First-principles data

crystal, symmetry, system, functional, remark, result
Nb₂CN, Pm, "biaxial ε_∥ = -2%, (100) plane", DFT (r2SCAN), "doubtful: the k-mesh, or the interpolation on it, may be too coarse", minimum first-shell distance around Nb 2.109 Å
Be₅Sc, P6/mmm, "biaxial ε_∥ = -0.5%, (0001) plane", PET-MAD-S 1.6 (machine-learned potential), -, elastic strain energy 0.422 meV/atom; mean biaxial stress (tension positive) -1.316 GPa